First-principles data

[PBE] MoSi₆W₂ in C222: formation energy = -0.34 eV/atom
[SevenNet-0 (machine-learned potential)] beta-trilithium antimonide, with the lattice vectors of Li₃Bi: bulk modulus = 22 GPa